## Sn2SiGeO8 (Immm), -2.25% biaxial strain in the (001) plane, other dimensions held
DFT (PBEsol) results
CBM effective mass: 0.26 m_0